First-principles data

TASK run on C dangling bond (backed by three C, a C on a Si site of the top layer) with added S near the interface of SiO2 on the polar faces of 4H-SiC (model 4), 1.1 Å inside 4H-SiC from interface 1, SiO2/4H-SiC on the (0001) Si face (remark: one site in one model; shallow levels aren't counted; a lower structure may be missing; its depth differs with its charge) finished: stable charge with the Fermi level at the VBM of 4H-SiC = 0.00 e, stable charge with the Fermi level at the CBM of 4H-SiC = -1 e